crystal; symmetry; case; method; remark; result
MoRu7; Cmm2; neutral Ru vacancy (site 4 of 4), 32-atom cell; PBE; -; density of states within about 0.4 eV of the Fermi energy 0.934 states/eV per atom
AuSn2In2; C2; -; PBEsol; -; density of states within about 0.4 eV of the Fermi energy 0.410 states/eV per atom
cubic Ga4Mn; Im-3m; neutral Ga on the Mn site (Ga_Mn), 30 atoms/cell; SCAN; -; "density of states within about 0.4 eV of the Fermi energy 0.371 states/eV per atom; spin polarization around the Fermi energy 6.27 %; net spin magnetization integrated over the cell 1.921 μB; maximum spin magnetic moment on a single atom 1.851 μB"
CuSnO2; -; 2D slab; PBE; doubtful; density of states within about 0.4 eV of the Fermi energy 0.317 states/eV per atom